Simulation summary

According to rVV10, SiCl3 in No. 148 (at 6 GPa) has a lowest optical phonon at the zone centre (negative if imaginary) of 61.80 cm⁻¹. At the vdW-DF-cx level, the Ta-Ni compound TaNi5 in No. 65 (on the lattice of VNi5) shows a calculated band gap of 0.00 eV.